IrYRb₃O₆ in R3̄c; r2SCAN meta-GGA; heat of formation -1.89 eV/atom
CsLuAu2Sb2 in P63/mmc; r2SCAN meta-GGA; volume per atom 30.0 A^3/atom
Zr₅Sc₅N₄(101̄2) surface in P3̄m1; r2SCAN meta-GGA; surface energy 1.70 J m⁻²
Ga₂Ti₈Sb₃N₄ in R3; DFT (PBEsol); magnetization M 0.00 μB/atom
BaPbAl4O2(BO3)4 in P-1; r2SCAN meta-GGA; E_hull (compound itself excluded from the hull) 65 meV atom⁻¹
W₂MgCaO₈ in P2₁/c; an estimate of Ce³⁺'s light (r2SCAN+U ΔSCF and a learned potential's force constants); estimated ΔE_Stokes(Ce³⁺) 0.53 eV; estimated FWHM of each of the two Ce³⁺ emission bands at 300 K 297 meV
TiCuNaO₃ in C2/m; HSE06 hybrid DFT; theoretical band gap Eg 3.07 eV
karrooite (Ti₂MgO₅) in Cmcm; DD-r2SCANH; theoretical band gap Eg 5.20 eV; vs experiment: band gap = 3.4 eV (pseudobrookite)
MoScSi₆₂ in R3m; r2SCAN meta-GGA; volume per atom 20.0 A^3/atom
V₈Ag₇O₂₄ in C2; r2SCAN meta-GGA (remark: the magnetic order is undecided); largest atom-resolved magnetic moment 0.17 μ_B; saturation magnetization 0.02 T; magnitude of the spin polarization at the Fermi level 94 %; energy of the lowest non-ferromagnetic order relative to the ferromagnetic state 1 meV per magnetic atom
TiZrO₄(100) surface in I4̄m2; r2SCAN+rVV10; surface energy 1.05 J m⁻²
GaAl in Cmcm; r2SCAN meta-GGA; heat of formation 0.06 eV/atom
IrAsSe in P21; r2SCAN+rVV10; heat of formation -0.61 eV/atom
BiTlLi₄O₆ in C2; G0W0 with spin-orbit coupling; theoretical band gap Eg 2.41 eV
Zr5TiMo12O47Se in Cm; r2SCAN+rVV10; compression modulus 28 GPa
Ru₂SrBaRa₂O₉ in P6₃/mmc; r2SCAN meta-GGA; magnetization M 0.00 μB/atom